Calculated properties

Compound & System & Functional & Remark & Result \\
\hline
nitrided SiO₂ layer on (112̄0)-oriented 4H-SiC & Si atom (bonded to 1 H at 1.48 Å, 1 N at 1.77 Å and 2 C at 1.91 to 1.92 Å; 3.4 Å from the defect's centre; 0.7 Å into the 4H-SiC from the interface) at interstitial H (charge +1; at the interface) in a stack & HSE06 ΔSCF & atoms' shifts narrowly missed their lab check; one small model of the interface; the frozen core made Si's shifts 12% too large in test molecules & E_B(Si 2p) − ⟨E_B⟩(Si 2p inside defect-free 4H-SiC) 0.99 eV \\
SiO2 on Si(110) & Si atom (bonded to 1 H at 1.59 Å and 3 Si at 2.32 to 2.34 Å; bonded to the added H; 6.4 Å into the Si from the interface) at interstitial H (charge +1; 7.8 Å into the Si from the interface) in a stack & HSE06 ΔSCF & atoms' shifts narrowly missed their lab check; one small model of the interface; the frozen core made Si's shifts 12% too large in test molecules & change in the same atom's Si 2p binding energy on introducing the defect 1.10 eV \\